Simulation summary

[PET-OMAD-S (machine-learned potential)] diamond-cubic Ge(001), H-passivated thin film, t = 13.0 Å: γ (relative to bulk and molecular H2) = 0.543 J/m^2
[DFT (PBE)] diamond cubic Si [Fd-3m], (111) surface, 19.0 Å film, hydrogen-capped: γ (relative to bulk and molecular H2) = 0.110 J/m^2
[PET-OMAD-S+D3(BJ) (machine-learned potential)] beta-CSi(110), H-passivated thin film, t = 10.8 Å: γ (relative to bulk and molecular H2) = 0.301 J/m^2
[r2SCAN+rVV10] zinc-blende Si0.5Ge0.5(110), H-passivated thin film, t = 7.8 Å (remark: doubtful: it includes the strain energy of another functional's geometry): γ (relative to bulk and molecular H2) = 0.347 J/m^2
[DFT-LDA] ordered Sn0.5Si0.5(100) [Pmma, orthorhombic], H-passivated thin film, t = 6.4 Å: γ (relative to bulk and molecular H2) = 0.101 J/m^2